First-principles data

With PET-OMat-S (machine-learned potential), we obtain for VRe in No. 11 an energy relative to the Imma structure of 49.99 meV/atom.